Task: estimate the r2SCAN-D4/SMD//B3LYP-D4 result for the aqueous cleavage of the Si-O bond of SiF3-OSi(OH)3 (a cluster model of SiO2) by H3PO4 with H3O⁺ (3 further explicit waters, etchant at 1 mol/L, its parts already together, associative path) (remark: this method missed its lab check; in ωB97M-V/SMD it lies below a neighboring minimum, so is no barrier from that side; a structure keeps a stray imaginary mode; the vibrations don't confirm a saddle).
Answer: ΔG(TS3, H transfer) vs. separated reactants at 25 °C 37.3 kJ mol⁻¹